[r2SCAN+rVV10 shifted to the HSE06 gap] C16H12AgClN2O4S [P-1, triclinic]: direct absorption onset at α = 1 μm⁻¹ = 3.85 eV, computed optical absorption onset relative to E_g = 0.08 eV, direct absorption onset at α = 10 μm⁻¹ = 4.34 eV, 589 nm absorption coefficient due to k-conserving transitions = 0.00 per μm, ideal solar conversion efficiency of a 0.5 micron thick PV cell without phonon-assisted absorption = 0.2 %
[r2SCAN+rVV10 shifted to the HSE06 gap] C25H32F6NO2PRu [P1]: direct absorption onset at α = 1 μm⁻¹ = 4.33 eV, computed optical absorption onset relative to E_g = 0.11 eV, direct absorption onset at α = 10 μm⁻¹ = 4.42 eV, 589 nm absorption coefficient due to k-conserving transitions = 0.00 per μm, ideal solar conversion efficiency of a 0.5 micron thick PV cell without phonon-assisted absorption = 0.0 %
[r2SCAN+rVV10 shifted to the HSE06 gap] (NH4)2Mg3(SO4)3(OH)2·2H2O [Cmc2_1, orthorhombic]: direct absorption onset at α = 1 μm⁻¹ = 8.13 eV, computed optical absorption onset relative to E_g = 0.90 eV, direct absorption onset at α = 10 μm⁻¹ = 9.43 eV, 589 nm absorption coefficient due to k-conserving transitions = 0.00 per μm, ideal solar conversion efficiency of a 0.5 micron thick PV cell without phonon-assisted absorption = 0.0 %
[r2SCAN shifted to the HSE06 gap] Al2Au2Se3S [C2, monoclinic]: direct absorption onset at α = 1 μm⁻¹ = 3.13 eV, computed optical absorption onset relative to E_g = 0.41 eV, direct absorption onset at α = 10 μm⁻¹ = 3.49 eV, 589 nm absorption coefficient due to k-conserving transitions = 0.00 per μm, ideal solar conversion efficiency of a 0.5 micron thick PV cell without phonon-assisted absorption = 3.1 %
[r2SCAN+U shifted to the HSE06 gap] tephroite (dimanganese silicate): direct absorption onset at α = 1 μm⁻¹ = 4.64 eV, computed optical absorption onset relative to E_g = 0.85 eV, direct absorption onset at α = 10 μm⁻¹ = 5.99 eV, 589 nm absorption coefficient due to k-conserving transitions = 0.00 per μm, ideal solar conversion efficiency of a 0.5 micron thick PV cell without phonon-assisted absorption = 0.0 %
[r2SCAN+U shifted to the HSE06 gap] UNa2Cs3Cl9 [P-3m1, trigonal]: direct absorption onset at α = 1 μm⁻¹ = 3.94 eV, computed optical absorption onset relative to E_g = 0.74 eV, direct absorption onset at α = 10 μm⁻¹ = 5.74 eV, 589 nm absorption coefficient due to k-conserving transitions = 0.00 per μm, ideal solar conversion efficiency of a 0.5 micron thick PV cell without phonon-assisted absorption = 0.5 %
[r2SCAN shifted to the HSE06 gap] AcK2RbF6 [C2/m, monoclinic]: direct absorption onset at α = 1 μm⁻¹ = 7.87 eV, computed optical absorption onset relative to E_g = 0.48 eV, direct absorption onset at α = 10 μm⁻¹ = 8.79 eV, 589 nm absorption coefficient due to k-conserving transitions = 0.00 per μm, ideal solar conversion efficiency of a 0.5 micron thick PV cell without phonon-assisted absorption = 0.0 %
[r2SCAN shifted to the HSE06 gap] Tm3B5O12 [Pmna] (remark: 4f levels left out): direct absorption onset at α = 1 μm⁻¹ = 7.57 eV, computed optical absorption onset relative to E_g = 0.41 eV, direct absorption onset at α = 10 μm⁻¹ = 8.13 eV, 589 nm absorption coefficient due to k-conserving transitions = 0.00 per μm, ideal solar conversion efficiency of a 0.5 micron thick PV cell without phonon-assisted absorption = 0.0 %